{"formula": "Si0.5Ge0.5(100)-(2×1):H with one H per dimer atom", "case": "Ge atom (in Cl3Ge; bonded to 3 Cl, and to Ge of the surface) of reacted GeCl4 (split into Cl3Ge (on Ge) and Cl (on Si)), adsorbed at an areal density of 0.82/nm²", "xc": "r2SCAN+rVV10", "remark": "one random arrangement of the alloy; other products may be lower", "shortest bond length Ge-Cl [Å]": 2.15, "longest bond length Ge-Cl [Å]": 2.16, "bond length Ge-Ge (to the surface) [Å]": 2.45, "height above the adsorbate-free surface's top heavy atom [Å]": 2.4}